According to r2SCAN, an O atom (bonded to 2 In and 1 Ga; 1.80 Å from the defect) at an O vacancy holding one H (charge -1; as H on metal; the missing O was bonded to 2 In and 2 Ga; nearest metals Ga at 1.8 Å, Ga at 2.2 Å, In at 2.3 Å, In at 2.3 Å and Ga at 3.4 Å) in a-InGaZnO (In:Ga:Zn = 4:1:1) (remark: not checked against measurements; a learned potential made the glass; the structure isn't a minimum in HSE06; it may ionize in a larger cell; metals trap two of the electrons, and in HSE06 such forms are almost never as stable as charge +1; without the cell's charged background, about 0.2 eV higher per unit of positive charge; with the core hole its sign may differ) has an initial-state contribution to the O 1s binding energy shift from the average over O atoms in the defect-free film of 0.06 eV and an initial-state contribution to the O 1s binding energy shift, referenced to the same atom with no defect present of -0.20 eV.